Simulation summary

CaLaRh2Ga4 (#38) | r2SCAN meta-GGA | field gradient Vzz (Ca) -3.36 ×10²¹ V/m² | field gradient's asymmetry (Ca) 0.94 | quadrupole coupling size (Ca) 3.32 MHz | highest NQR line (Ca) 0.644 MHz | field gradient Vzz (La) 6.08 ×10²¹ V/m² | field gradient's asymmetry (La) 0.41
Y2NiIr4P3 (#115) | r2SCAN meta-GGA | field gradient Vzz (Y) -2.42 ×10²¹ V/m² | field gradient's asymmetry (Y) 0.40 | field gradient Vzz (Ni) -2.65 ×10²¹ V/m² | field gradient's asymmetry (Ni) 0.00 | quadrupole coupling size (Ni) 10.4 MHz | highest NQR line (Ni) 5.19 MHz
SrPuI6 (#15) | r2SCAN+rVV10 | field gradient Vzz (Sr) 1.49 ×10²¹ V/m² | field gradient's asymmetry (Sr) 0.44 | quadrupole coupling size (Sr) 11.0 MHz | highest NQR line (Sr) 1.80 MHz
TiCuGa (#63) | r2SCAN meta-GGA | field gradient Vzz (Ti) -1.59 ×10²¹ V/m² | field gradient's asymmetry (Ti) 0.54 | quadrupole coupling size (Ti) 9.47 MHz | highest NQR line (Ti) 1.97 MHz | field gradient Vzz (Cu) -0.85 ×10²¹ V/m² | field gradient's asymmetry (Cu) 0.71